Calculated properties

crystal  symmetry  case  method  calculated VBM–CBM gap [eV]
cubic MgMnF6  Fm-3m, No. 225  parallel magnetic moments  DFT-r2SCAN  3.03
monoclinic Zr4Ta2SiC4  C2/m, No. 12  under 4 GPa pressure  HSE03+SOC  0.00